First-principles data

Compound  Symmetry  System  experiment  Theory  Enthalpy of formation [eV per atom]
FeVO4-II  -  -  FeVO4 (P-1): formation enthalpy = -277.72 kcal/mol (298 K)  r2SCAN+U  -2.07
ErRhIn  P-62m, #189  -  -  r2SCAN  -0.85
Sc3ZrN4  Cmmm, #65  -  -  r2SCAN  -2.17
Ta2NbS6  P-31m  -  -  r2SCAN+D4  -1.20
CuAu-ordered In0.5Al0.5As  P-4m2, #115  -  -  HSE06  -0.47
Sc5Ga2O2  Imma, #74  -  -  r2SCAN  -1.73
ordered Bi3In0.75Al0.25O7  C2, #5  nonmagnetic calculation  -  r2SCAN  -1.35
ordered CdSe0.2S0.8  Cmc21, #36  -  -  r2SCAN+rVV10  -0.77
SrNi2Sb2  I4/mmm, #139  -  -  r2SCAN  -0.56
NbO(AsO4)  P4/nmm, #129  -  -  r2SCAN  -2.11
Y3Mg2Cu3  Cmcm  -  -  r2SCAN  -0.18
LuGaN2  Pna21, #33  -  -  HSE06  -1.03